Crystal & System & Theory & Remark & Result \\
\hline
atomic nitrogen on the bare InP(110) surface & coverage 0.68 per nm² & r²SCAN+rVV10 & a bond of the surface opens & length of the shortest adsorbate-to-surface N-In bond 2.11 Å; length of the shortest adsorbate-to-surface N-P bond 1.65 Å \\
Ga(NMe2)3 adsorbed on hydroxylated bixbyite In2O3(111), with 3.4 bridging OH per nm² & coverage 0.56 per nm², intact & r²SCAN+rVV10 & a bond of the surface opens & length of the shortest adsorbate-to-surface N-In bond 2.32 Å; length of the shortest adsorbate-to-surface Ga-O bond 1.87 Å; largest-magnitude change in Ga-N bond length on adsorption (signed) 0.136 Å; largest-magnitude change in C-N bond length on adsorption (signed) 0.040 Å; largest-magnitude change in C-H bond length on adsorption (signed) -0.010 Å \\